Computed values

Within SevenNet-0 (machine-learned potential), titanite-type CaGe₂O₅ (space group C2/c, No. 15) (+2% biaxial strain parallel to (001), zero out-of-plane strain) is found to have an E_strained − E_unstrained of 8.170 meV/atom and a mean in-plane stress (negative in compression) of 5.298 GPa. NiCu₂SiO₄ (space group P2/m, No. 10) was studied in PBE0, where its largest atomic spin magnetic moment equals 1.711 μB. Sr2MnO2F2 (space group I4/mmm) was studied in MACE-MPA-0 (machine-learned potential) (remark: not the ground state; doubtful: it relaxed to a cell whose proportions differ from the given one's by over 8%; without LO-TO splitting), where its highest-frequency Γ mode without LO–TO splitting equals 461 cm⁻¹. Within HSE12s+SOC, Sn₃SSe₃Te₂ (space group P3m1, No. 156) (lattice parameters set to Pt₃SSe₃Te₂ values) is found to have a calculated band gap Eg of 0.00 eV. Ga₂SiSe (space group I-42d, No. 122) was studied in SevenNet-l3i5 (machine-learned potential), where its atomic volume equals 24.7 Å³ per atom. delta-Pd2Al3 (space group P-3m1) was studied in SCAN, where its density of states within about 0.2 eV of the Fermi energy equals 0.214 states/eV per atom. Within DFT (PBEsol), NiPtCoSi₃ (space group R3m, No. 160) is found to have a density of states within about 0.2 eV of the Fermi energy of 0.516 states/eV per atom, a polycrystalline shear modulus in the Voigt-Reuss-Hill approximation of 40.27 GPa, an isotropic Young's modulus in the Voigt–Reuss–Hill (VRH) scheme of 112.7 GPa, an elastic stiffness coefficient c11 of 234.8 GPa, an elastic stiffness coefficient c12 of 157.9 GPa and an elastic stiffness coefficient c13 of 164.1 GPa. Within DFT (PBEsol), Ca₃SrS₄ (space group P4/mmm, No. 123) is found to have an incompressibility of 59 GPa.